Within TM, MgZrIrTl (space group F-43m) is found to have a CBM effective mass of 1.07 m_e.
Rb<sub>2</sub>SnCd<sub>2</sub>Te<sub>4</sub> (rubidium tin cadmium telluride) (space group C2/m, no. 12) was studied in DFT-HSE06, where its CBM effective mass equals 0.35 m_e.
PbCd<sub>2</sub>MgSSe<sub>3</sub> (space group Pm, no. 6) was studied in r2SCAN+SOC, where its CBM effective mass equals 0.24 m_e.
Within DFT-r2SCAN, Pb<sub>2</sub>CaS<sub>3</sub> (lead calcium sulfide) (space group P-3m1, no. 164) is found to have a CBM effective mass of 0.26 m_e.
WMoS2Se2 (space group P-6m2) was studied in SCAN, where its CBM effective mass equals 0.40 m_e.
Within vdW-DF-C09, InLiAg<sub>2</sub>Br<sub>2</sub>Cl<sub>4</sub> (space group P1, no. 1) is found to have a CBM effective mass of 0.41 m_e.
Al<sub>4</sub>SrBaS<sub>4</sub>Se<sub>4</sub> (space group C222, no. 21) was studied in rMGGAC (remark: doubtful), where its CBM effective mass equals 0.72 m_e.
Within LDA+U, Cd<sub>2</sub>SrBaO<sub>2</sub>S<sub>2</sub> (space group P3m1, no. 156) is found to have a CBM effective mass of 0.22 m_e.
CaBi2S2O2 (space group Cm) was studied in DFT (LDA), where its CBM effective mass equals 0.38 m_e.
Within DFT-r2SCAN, Na<sub>2</sub>InGaTe<sub>4</sub> (sodium indium gallium telluride) (space group I-42m, no. 121) is found to have a CBM effective mass of 0.16 m_e.
ZrSn<sub>2</sub>S<sub>6</sub> (zirconium tin sulfide) (space group C2/m, no. 12) was studied in r2SCAN+D3(BJ), where its CBM effective mass equals 0.82 m_e.
Within DFT-HSE06, NaCP (space group Cc, no. 9) (remark: doubtful) is found to have a CBM effective mass of 0.79 m_e.
Al<sub>2</sub>AgCuS<sub>2</sub>Se<sub>2</sub> (space group P1, no. 1) was studied in DFT-PBEsol, where its CBM effective mass equals 0.16 m_e.
Within DFT-r2SCAN, Cs<sub>4</sub>Au<sub>2</sub>BiSb (cesium gold bismuth antimonide) (space group Amm2, no. 38) is found to have a CBM effective mass of 0.65 m_e.
CuNO<sub>3</sub> (space group R-3c, no. 167) was studied in PBEsol+U (remark: doubtful), where its CBM effective mass equals 2.22 m_e.
LiRbKSb (space group F-43m) was studied in DFT-HSE06, where its CBM effective mass equals 0.11 m_e.
NaAlHfO<sub>4</sub> (sodium aluminum hafnium oxide) (space group I-4, no. 82) was studied in DFT-HSE06, where its CBM effective mass equals 0.54 m_e.
RbLi2InBr6 (space group No. 148) was studied in DFT-PBEsol, where its CBM effective mass equals 0.61 m_e.
Within DFT-r2SCAN, Cd<sub>3</sub>Be<sub>3</sub>S<sub>5</sub>Se (space group P3m1, no. 156) is found to have a CBM effective mass of 0.31 m_e.
Pb2HgSn2S5 (space group R-3m) was studied in optB86b-vdW (remark: doubtful: the gap is so narrow that the bands may be inverted), where its CBM effective mass equals 0.24 m_e.
Within optB86b-vdW, Ba4SnSiO8 (space group Pm) is found to have a CBM effective mass of 0.55 m_e.
Within TM, InAlTeS<sub>5</sub> (space group P1, no. 1) is found to have a CBM effective mass of 0.76 m_e.
Within LMBJ, Cu<sub>2</sub>MgGeTe<sub>4</sub> (space group I-42m, no. 121) is found to have a CBM effective mass of 0.33 m_e.
KLi<sub>2</sub>F<sub>3</sub> (potassium lithium fluoride) (space group I4/mmm, no. 139) was studied in DFT-PBEsol, where its CBM effective mass equals 0.62 m_e.